Q: What does r2SCAN+rVV10 give for monoclinic RbNa3Ag2Sb2 (rubidium sodium silver antimonide) in Pm, monoclinic?
A: The average net Bader charge per Rb atom is 0.69 e, the average net Bader charge per Na atom is 0.81 e, the average net Bader charge per Ag atom is -0.33 e and the average net Bader charge per Sb atom is -1.24 e.

Task: estimate the r2SCAN meta-GGA result for Sc2Co12As7 in P-6.
Answer: average net Bader charge per Sc atom 1.61 e, average net Bader charge per Co atom 0.08 e and average net Bader charge per As atom -0.59 e

Task: estimate the r2SCAN meta-GGA result for hexagonal Ca2LaSi6 (calcium lanthanum silicide) in P6/mmm, hexagonal.
Answer: average net Bader charge per Ca atom 1.37 e, average net Bader charge per La atom 1.37 e and average net Bader charge per Si atom -0.68 e

Task: estimate the r2SCAN+rVV10 result for monoclinic Zn2P2S6 in C2/m, monoclinic.
Answer: average net Bader charge per Zn atom 1.01 e, average net Bader charge per P atom 1.28 e and average net Bader charge per S atom -0.76 e

Q: What does r2SCAN meta-GGA give for Y6Si2AsS3 in C2/m?
A: The average net Bader charge per Y atom is 1.78 e, the average net Bader charge per Si atom is -2.08 e, the average net Bader charge per As atom is -1.88 e and the average net Bader charge per S atom is -1.55 e.

Task: estimate the r2SCAN+U+rVV10 result for triclinic Sn2MoF8 (tin molybdenum fluoride) in P-1, triclinic.
Answer: average net Bader charge per Sn atom 1.66 e, average net Bader charge per Mo atom 2.64 e and average net Bader charge per F atom -0.74 e

Task: estimate the r2SCAN meta-GGA result for Ag2NbV2S6 in P-1.
Answer: average net Bader charge per Ag atom 0.46 e, average net Bader charge per Nb atom 1.99 e, average net Bader charge per V atom 1.48 e and average net Bader charge per S atom -0.98 e

Task: estimate the r2SCAN meta-GGA result for monoclinic KHgBC3N3Cl in P21/c, monoclinic.
Answer: average net Bader charge per K atom 0.90 e, average net Bader charge per Hg atom 0.44 e, average net Bader charge per B atom 1.76 e, average net Bader charge per C atom 0.53 e, average net Bader charge per N atom -1.37 e and average net Bader charge per Cl atom -0.58 e

Task: estimate the r2SCAN+U result for trigonal ZnCoIrO6 (zinc cobalt iridium oxide) in P-31c, trigonal.
Answer: average net Bader charge per Zn atom 1.47 e, average net Bader charge per Co atom 1.57 e, average net Bader charge per Ir atom 2.34 e and average net Bader charge per O atom -0.89 e

Q: What does r2SCAN meta-GGA give for triclinic Ni2AuSe4 (nickel gold selenide) in P-1, triclinic?
A: The average net Bader charge per Ni atom is 0.44 e, the average net Bader charge per Au atom is 0.15 e and the average net Bader charge per Se atom is -0.26 e.

Task: estimate the r2SCAN meta-GGA result for triclinic Cr-Ni-Ir compound Cr2Ni9Ir in P-1, triclinic.
Answer: average net Bader charge per Cr atom 0.81 e, average net Bader charge per Ni atom -0.10 e and average net Bader charge per Ir atom -0.72 e

Task: estimate the r2SCAN meta-GGA result for ScNi4Ag in F-43m.
Answer: average net Bader charge per Sc atom 1.62 e, average net Bader charge per Ni atom -0.34 e and average net Bader charge per Ag atom -0.28 e

Q: What does r2SCAN meta-GGA give for hexagonal Ni7Ge4 (nickel germanide) in P-6m2, hexagonal?
A: The average net Bader charge per Ni atom is -0.10 e and the average net Bader charge per Ge atom is 0.18 e.

Task: estimate the r2SCAN+U result for monoclinic BaZnWF7 (barium zinc tungsten fluoride) in P21/c, monoclinic.
Answer: average net Bader charge per Ba atom 1.77 e, average net Bader charge per Zn atom 1.51 e, average net Bader charge per W atom 2.21 e and average net Bader charge per F atom -0.78 e

Q: What does r2SCAN+rVV10 give for K4Ba2GeSb4 in Cc?
A: The average net Bader charge per K atom is 0.74 e, the average net Bader charge per Ba atom is 1.29 e, the average net Bader charge per Ge atom is -0.08 e and the average net Bader charge per Sb atom is -1.37 e.

Q: What does r2SCAN meta-GGA give for monoclinic K4BeF6 (potassium beryllium fluoride) in Cc, monoclinic?
A: The average net Bader charge per K atom is 0.89 e, the average net Bader charge per Be atom is 1.77 e and the average net Bader charge per F atom is -0.89 e.

Q: What does r2SCAN meta-GGA give for orthorhombic HfTiAs (hafnium titanium arsenide) in Pnma, orthorhombic?
A: The average net Bader charge per Hf atom is 1.13 e, the average net Bader charge per Ti atom is 0.82 e and the average net Bader charge per As atom is -1.95 e.

Q: What does r2SCAN+rVV10 give for tetragonal SrCoB (strontium cobalt boride) in P4/nmm, tetragonal?
A: The average net Bader charge per Sr atom is 1.11 e, the average net Bader charge per Co atom is -0.15 e and the average net Bader charge per B atom is -0.87 e.

Q: What does r2SCAN meta-GGA give for orthorhombic Zr3TiTe4 (zirconium titanium telluride) in Pmn21, orthorhombic?
A: The average net Bader charge per Zr atom is 1.26 e, the average net Bader charge per Ti atom is 1.12 e and the average net Bader charge per Te atom is -1.23 e.

Task: estimate the r2SCAN meta-GGA result for Ga2SiS in I-42d.
Answer: average net Bader charge per Ga atom 0.58 e, average net Bader charge per Si atom -0.20 e and average net Bader charge per S atom -0.97 e

Q: What does r2SCAN meta-GGA give for cubic MnS2 (manganese sulfide) in Fd-3m, cubic?
A: The average net Bader charge per Mn atom is 1.35 e and the average net Bader charge per S atom is -0.67 e.

Task: estimate the r2SCAN+U result for orthorhombic FeWO3F2 in Cmcm, orthorhombic.
Answer: average net Bader charge per Fe atom 1.60 e, average net Bader charge per W atom 3.25 e, average net Bader charge per O atom -1.09 e and average net Bader charge per F atom -0.78 e

Q: What does r2SCAN+U give for Ba3Cu2O4F2 in I4/mmm?
A: The average net Bader charge per Ba atom is 1.58 e, the average net Bader charge per Cu atom is 1.05 e, the average net Bader charge per O atom is -1.28 e and the average net Bader charge per F atom is -0.87 e.

Q: What does r2SCAN meta-GGA give for hexagonal LiCo6Ge6 (lithium cobalt germanide) in P6/mmm, hexagonal?
A: The average net Bader charge per Li atom is 0.88 e, the average net Bader charge per Co atom is -0.16 e and the average net Bader charge per Ge atom is 0.02 e.

Q: What does r2SCAN+U give for cubic perovskite AgNiF3?
A: The average net Bader charge per Ag atom is 0.82 e, the average net Bader charge per Ni atom is 1.50 e and the average net Bader charge per F atom is -0.77 e.

Task: estimate the r2SCAN meta-GGA result for tetragonal Ta5Ga2Ge (tantalum gallium germanide) in I4/mcm, tetragonal.
Answer: average net Bader charge per Ta atom 0.61 e, average net Bader charge per Ga atom -0.94 e and average net Bader charge per Ge atom -1.19 e

Task: estimate the r2SCAN meta-GGA result for hexagonal Dy2Mn3Cu9P7 (dysprosium manganese copper phosphide) in P-6, hexagonal.
Answer: average net Bader charge per Dy atom 1.69 e, average net Bader charge per Mn atom 0.99 e, average net Bader charge per Cu atom 0.18 e and average net Bader charge per P atom -1.14 e

Q: What does r2SCAN+U give for monoclinic CaLaMnCrO6 in Pc, monoclinic?
A: The average net Bader charge per Ca atom is 1.61 e, the average net Bader charge per La atom is 2.16 e, the average net Bader charge per Mn atom is 2.01 e, the average net Bader charge per Cr atom is 1.87 e and the average net Bader charge per O atom is -1.27 e.

Q: What does r2SCAN+rVV10 give for monoclinic K2ThSe3 (potassium thorium selenide) in C2/m, monoclinic?
A: The average net Bader charge per K atom is 0.80 e, the average net Bader charge per Th atom is 2.26 e and the average net Bader charge per Se atom is -1.29 e.

Task: estimate the r2SCAN meta-GGA result for orthorhombic SrSeF in Immm, orthorhombic.
Answer: average net Bader charge per Sr atom 1.62 e, average net Bader charge per Se atom -0.75 e and average net Bader charge per F atom -0.87 e

Q: What does r2SCAN+rVV10 give for orthorhombic CsPbCl3 in Pnma, orthorhombic?
A: The average net Bader charge per Cs atom is 0.88 e, the average net Bader charge per Pb atom is 1.33 e and the average net Bader charge per Cl atom is -0.74 e.

Q: What does r2SCAN meta-GGA give for monoclinic MnSc2Se2S2 in Cm, monoclinic?
A: The average net Bader charge per Mn atom is 1.25 e, the average net Bader charge per Sc atom is 1.82 e, the average net Bader charge per Se atom is -1.18 e and the average net Bader charge per S atom is -1.28 e.